{"formula": "C1b MnPtSb", "case": "(110) surface plane, 6.6 Å thick", "xc": "LDA", "maximum spin magnetic moment on a single atom [μ_B]": 3.919}
{"formula": "IrPdGe", "sg": "P4/nmm", "case": "Ge(Pd)[0] defect, simulation box of 24 atoms", "xc": "r2SCAN", "remark": "doubtful: the cell's symmetry or starting geometry may have kept it from a lower structure", "greatest distance moved by any host atom [angstrom]": 0.346}
{"formula": "LaRu2P2", "sg": "I4/mmm", "case": "(101) surface plane, 7.5 Å thick", "xc": "PBE+rVV10L", "remark": "doubtful: it includes the strain energy of another functional's geometry", "surface energy [J/m²]": 1.8}
{"formula": "reidite (zirconium(IV) silicate)", "sg": "I4_1/a", "case": "(001) surface plane, 5.2 Å thick", "xc": "PBEsol", "surface energy [J/m²]": 1.1}